Computed values

Pd3Pt3Y2 in #47 was studied in r2SCAN, where its ε2 at 3 eV excluding the intraband (Drude) term equals 19 and its ε2 at 5 eV excluding the intraband (Drude) term equals 10. Within r2SCAN, ordered PdGe0.5Si0.5 in #11 is found to have an ε2 at 3 eV excluding the intraband (Drude) term of 14 and an ε2 at 5 eV excluding the intraband (Drude) term of 9.0. CuSi2P3 in Imm2 was studied in r2SCAN, where its ε2 at 3 eV excluding the intraband (Drude) term equals 15 and its ε2 at 5 eV excluding the intraband (Drude) term equals 14. Within r²SCAN+rVV10, Ba4La3SrTe8 in #166 is found to have an ε2 at 3 eV excluding the intraband (Drude) term of 2.8 and an ε2 at 5 eV excluding the intraband (Drude) term of 7.1. AsSe4Sn5 in #87 was studied in r²SCAN+rVV10, where its ε2 at 0.5 eV excluding the intraband (Drude) term equals 21, its ε2 at 0.75 eV excluding the intraband (Drude) term equals 8.9, its ε2 at 1 eV excluding the intraband (Drude) term equals 10, its ε2 at 1.25 eV excluding the intraband (Drude) term equals 16, its ε2 at 1.5 eV excluding the intraband (Drude) term equals 27 and its ε2 at 2 eV excluding the intraband (Drude) term equals 47. Within r2SCAN, GeNb8Sn2 in #12 is found to have an ε2 at 3 eV excluding the intraband (Drude) term of 20 and an ε2 at 5 eV excluding the intraband (Drude) term of 13. Pd6PtTa2 in #12 was studied in r2SCAN, where its ε2 at 0.5 eV excluding the intraband (Drude) term equals 65, its ε2 at 0.75 eV excluding the intraband (Drude) term equals 47, its ε2 at 1 eV excluding the intraband (Drude) term equals 41, its ε2 at 1.25 eV excluding the intraband (Drude) term equals 34, its ε2 at 1.5 eV excluding the intraband (Drude) term equals 31 and its ε2 at 2 eV excluding the intraband (Drude) term equals 25. AgAuSc2 in #123 was studied in r2SCAN, where its ε2 at 0.5 eV excluding the intraband (Drude) term equals 67, its ε2 at 0.75 eV excluding the intraband (Drude) term equals 21, its ε2 at 1 eV excluding the intraband (Drude) term equals 8.8, its ε2 at 1.25 eV excluding the intraband (Drude) term equals 6.1, its ε2 at 1.5 eV excluding the intraband (Drude) term equals 6.9 and its ε2 at 2 eV excluding the intraband (Drude) term equals 5.2. Within r2SCAN, Mg2Zn4Ga3 in P-1 is found to have an ε2 at 0.5 eV excluding the intraband (Drude) term of 79, an ε2 at 0.75 eV excluding the intraband (Drude) term of 57, an ε2 at 1 eV excluding the intraband (Drude) term of 45, an ε2 at 1.25 eV excluding the intraband (Drude) term of 64, an ε2 at 1.5 eV excluding the intraband (Drude) term of 60 and an ε2 at 2 eV excluding the intraband (Drude) term of 35. InMg2Zn in #123 was studied in r2SCAN, where its ε2 at 3 eV excluding the intraband (Drude) term equals 6.2 and its ε2 at 5 eV excluding the intraband (Drude) term equals 1.4. Within r2SCAN, Pd2Pt3Cu4 in C2/m is found to have an ε2 at 0.5 eV excluding the intraband (Drude) term of 128, an ε2 at 0.75 eV excluding the intraband (Drude) term of 71, an ε2 at 1 eV excluding the intraband (Drude) term of 52, an ε2 at 1.25 eV excluding the intraband (Drude) term of 43, an ε2 at 1.5 eV excluding the intraband (Drude) term of 32 and an ε2 at 2 eV excluding the intraband (Drude) term of 21. C3Hf4N in #221 was studied in r2SCAN, where its ε2 at 3 eV excluding the intraband (Drude) term equals 8.5 and its ε2 at 5 eV excluding the intraband (Drude) term equals 8.3. Ni5Sb in #65 was studied in r2SCAN, where its ε2 at 0.5 eV excluding the intraband (Drude) term equals 95, its ε2 at 0.75 eV excluding the intraband (Drude) term equals 62, its ε2 at 1 eV excluding the intraband (Drude) term equals 41, its ε2 at 1.25 eV excluding the intraband (Drude) term equals 35, its ε2 at 1.5 eV excluding the intraband (Drude) term equals 29 and its ε2 at 2 eV excluding the intraband (Drude) term equals 21. Within r2SCAN, Ca4CuGa in #97 is found to have an ε2 at 0.5 eV excluding the intraband (Drude) term of 107, an ε2 at 0.75 eV excluding the intraband (Drude) term of 36, an ε2 at 1 eV excluding the intraband (Drude) term of 24, an ε2 at 1.25 eV excluding the intraband (Drude) term of 18, an ε2 at 1.5 eV excluding the intraband (Drude) term of 10 and an ε2 at 2 eV excluding the intraband (Drude) term of 7.0. Within r2SCAN, AsNi4Y in #65 is found to have an ε2 at 0.5 eV excluding the intraband (Drude) term of 94, an ε2 at 0.75 eV excluding the intraband (Drude) term of 59, an ε2 at 1 eV excluding the intraband (Drude) term of 41, an ε2 at 1.25 eV excluding the intraband (Drude) term of 28, an ε2 at 1.5 eV excluding the intraband (Drude) term of 19 and an ε2 at 2 eV excluding the intraband (Drude) term of 13. Within r2SCAN, Zr4NbC4 in I4/m is found to have an ε2 at 3 eV excluding the intraband (Drude) term of 12 and an ε2 at 5 eV excluding the intraband (Drude) term of 9.2. Within r2SCAN, BaGe3Ni5 in #63 is found to have an ε2 at 0.5 eV excluding the intraband (Drude) term of 75, an ε2 at 0.75 eV excluding the intraband (Drude) term of 48, an ε2 at 1 eV excluding the intraband (Drude) term of 38, an ε2 at 1.25 eV excluding the intraband (Drude) term of 32, an ε2 at 1.5 eV excluding the intraband (Drude) term of 25 and an ε2 at 2 eV excluding the intraband (Drude) term of 16. Within r2SCAN, Cu3OZr3 in #227 is found to have an ε2 at 0.5 eV excluding the intraband (Drude) term of 92, an ε2 at 0.75 eV excluding the intraband (Drude) term of 61, an ε2 at 1 eV excluding the intraband (Drude) term of 43, an ε2 at 1.25 eV excluding the intraband (Drude) term of 33, an ε2 at 1.5 eV excluding the intraband (Drude) term of 23 and an ε2 at 2 eV excluding the intraband (Drude) term of 19. Al9CaLa2 in #166 was studied in r2SCAN, where its ε2 at 3 eV excluding the intraband (Drude) term equals 16 and its ε2 at 5 eV excluding the intraband (Drude) term equals 4.7. MgRuGa in Amm2 was studied in r2SCAN, where its ε2 at 3 eV excluding the intraband (Drude) term equals 8.9 and its ε2 at 5 eV excluding the intraband (Drude) term equals 13. Al7Rh in #225 was studied in r2SCAN, where its ε2 at 0.5 eV excluding the intraband (Drude) term equals 145, its ε2 at 0.75 eV excluding the intraband (Drude) term equals 98, its ε2 at 1 eV excluding the intraband (Drude) term equals 70, its ε2 at 1.25 eV excluding the intraband (Drude) term equals 52, its ε2 at 1.5 eV excluding the intraband (Drude) term equals 39 and its ε2 at 2 eV excluding the intraband (Drude) term equals 28. Au2CuAl in Fm-3m was studied in r2SCAN, where its ε2 at 3 eV excluding the intraband (Drude) term equals 12 and its ε2 at 5 eV excluding the intraband (Drude) term equals 4.6. MgPt4Ti2Zn in #166 was studied in r2SCAN, where its ε2 at 3 eV excluding the intraband (Drude) term equals 12 and its ε2 at 5 eV excluding the intraband (Drude) term equals 9.7. Within r2SCAN, CaIr2NbTi in #119 is found to have an ε2 at 0.5 eV excluding the intraband (Drude) term of 56, an ε2 at 0.75 eV excluding the intraband (Drude) term of 38, an ε2 at 1 eV excluding the intraband (Drude) term of 25, an ε2 at 1.25 eV excluding the intraband (Drude) term of 14, an ε2 at 1.5 eV excluding the intraband (Drude) term of 14 and an ε2 at 2 eV excluding the intraband (Drude) term of 14.